Calculated properties

SevenNet-0 (machine-learned potential) predicts that Mn5Ta [P-62m] has a formation energy from the elements of -0.03 eV atom⁻¹.
r²SCAN predicts that Ga8LaSr [C2/m, #12] (+1.5% (001) biaxial strain) has an a-axis lattice constant of 11.45 Å, a cell length b of 4.532 Å, a unit cell dimension c of 8.775 Å, a D_calc of 6.226 g cm⁻³, a mean nearest-neighbour distance of 2.719 Å and a shortest Ga–neighbor distance in the first coordination shell of 2.515 Å.